First-principles data

We ran r2SCAN+rVV10 on the reaction O-Si(SiCl3)Cl2* + N2H4 → O-Si(SiCl3)Cl(NHNH2)* + HCl (co-reactant's ligand exchange; following O-H* + Si2Cl6 → O-Si(SiCl3)Cl2* + HCl; the grafted Si is bonded to one O of the surface; SiCl3 = trichlorosilyl) on α-cristobalite SiO2(101) with 4.9 single silanols per nm² (1.63 nm² cell) (remark: the saddle covers only part of the step) and found that its zero-point correction to the activation barrier (from the adsorbed state) is -0.04 eV and its zero-point correction to the transition-state energy (relative to the separated reactants) is 0.08 eV.